compound; symmetry; system; theory; result; experiment
In2Rh; No. 225; -; AM05; bulk modulus B 107 GPa; -
Hg5ZnS2Te4; P3m1; +2% uniaxial strain along [1-100]; SOGGA; cell volume per atom 30.0 Å3/atom; -
As2S2Se; No. 160; ε_biax = -1% in the (0001) plane; HSE06+D3; calculated electronic band gap 1.29 eV; unstrained As2S2Se (amorphous): optical gap 1.79 eV (298 K, photon energy where absorption coefficient is about 8 cm-1, optical transmission)
Ta2CoCu; I4/mmm; -; LDA (VWN); density of states within about 0.2 eV of the Fermi energy 0.864 states/eV per atom; -